First-principles data

compound & case & functional & remark & result \\
\hline
clean Si(001)-(2×1) surface & reaction NH3(g) → NH2* + H* (dissociative adsorption) at neighbouring atoms of two dimers in one row (bare Si and bare Si), 2.36 nm² supercell & r2SCAN+rVV10 & not checked against measurements & energy of adsorption before reaction, with negative values for bound states -1.66 eV \\
amorphous SiO2 with 4.1 OH per nm² & etch step (*O)2SiF(OH) + HCl(g) → (*O)SiClF(OH) + *OH (HCl breaking the Si-O back bond), at a site where one Si atom starts bonded to F at 1.59, O at 1.59, O at 1.61, O at 1.63 Å, 1.45 nm² cell & ωB97M-V//r2SCAN+rVV10 & not checked against measurements; one patch of a glass that a learned potential made; one site of one small amorphous model; the reference surface relaxed to a lower form; the surface is metastable, as it has a lower form & energy of adsorption before the reaction step (negative if bound) -0.42 eV; ΔE$_{rxn}$ (separated reactants → product) 0.31 eV; reaction energy relative to the separated reactants, at the most favorable site found -0.08 eV \\